With rev-vdW-DF2//r²SCAN+rVV10, we obtain for the reaction O-H* + O-Cu(dmap)* → (O)2Cu* + Hdmap (later ligand exchange; following O-H* + Cu(dmap)2 → O-Cu(dmap)* + Hdmap; the grafted Cu is bonded to one O of the surface; dmap = 1-dimethylamino-2-propoxo) on amorphous SiO$_2$ with a surface OH concentration of 4.1 per nm² (cell cross-section 1.45 nm² parallel to the surface) (remark: r2SCAN+rVV10 missed its lab check on barriers; may be largely strain; one patch of a glass that a learned potential made) an activation barrier (largest rise from a minimum to a saddle) of 0.30 eV, a reverse barrier (from the adsorbed products) of 0.32 eV and an overall barrier (largest rise from any state to a later one, desorption included) of 2.47 eV.